Simulation summary

compound	system	functional	remark	A$_{iso}$(¹⁷⁷Hf) [MHz]	¹⁷⁷Hf anisotropic hyperfine parameter b (A∥ = a + 2b) [MHz]
monoclinic hafnium(IV) oxide	(Vac$_{\mathrm{O}}$ + Vac$_{\mathrm{O}}$) complex, charge -1, spin 1/2, on the O site with 4 Hf at a mean 2.20 Å and the O site with 4 Hf at a mean 2.20 Å, about Ci symmetry, nucleus: Hf with 7 O at 2.04 to 2.24 Å, 4.05 Å from the atom with the most spin, mean of 2 alike	DD-PBE0 on HSE06 geometries	hardly checked against measurements for such a metal; the orbital term is left out, and may be large; the isotropic part lacks core polarization	4.65	-0.10